Computed values

crystal; symmetry; system; functional; remark; result
ZnGa2Se4; P-42m; As substituting for Se, 1 in 16; LDA; -; "net μ_spin per cell 0.998 μ_B; max. atomic spin moment m_s 0.303 μ_B"
Ti3Ir2CoInGaAl; #6; -; MACE-MPA-0 (machine-learned potential); -; "isotropic aggregate V_S 2.520 km/s; Debye temperature derived from elastic moduli 337.6 K"
YRh5SnP2; #123; neutral vacancy on the P sublattice, 36-atom cell; HISS; -; mean density of states in a window of roughly ±0.4 eV centred on E_F 0.354 states/eV per atom
In3BNP3; #8; -; vdW-DF2; doubtful: the gap is so narrow that the bands may be crossed or inverted; computed energy gap 0.10 eV